DFT results

Within HSE06, a neutral Sn vacancy in SrRh6Sn3As (P-6m2) (33-atom cell, from the pure elements) (remark: doubtful: it includes the strain energy of another functional's geometry) is found to have an energy of formation of 3.8 eV.
Within r2SCAN+rVV10, substitutional Bi on the W site (Bi(W)) in tetragonal NbW2MoCo8 (P-4m2) (1/4 substitution) is found to have a DOS within ~0.4 eV of EF of 0.985 states/eV per atom, a spin polarisation near the Fermi level of -37.64 %, a total spin magnetic moment of the cell of 30.21 Bohr magnetons and a max. atomic spin moment ms of 1.900 Bohr magnetons.
A neutral missing Nb atom (v(Nb)) in tetragonal Nb2WMo (P4/mmm) (relative to the pure elements, supercell of 32 atoms) was studied in rev-vdW-DF2 (remark: doubtful: it includes the strain energy of another functional's geometry), where its energy of formation equals 4.7 eV.
Within SOGGA, the (100) surface of monoclinic Ta3V2C5 (C2/m) (thickness t = 17.7 Å) (remark: doubtful: it includes the strain energy of another functional's geometry) is found to have a surface energy γ of 3.7 J m⁻².